First-principles data

At the r2SCAN meta-GGA level, Rh5Zn2Sn [I4/mmm] shows a C11 of 304 GPa, a C12 of 139 GPa, a C13 of 187 GPa, a C33 of 244 GPa, a C44 of 129 GPa and a C66 of 93.2 GPa.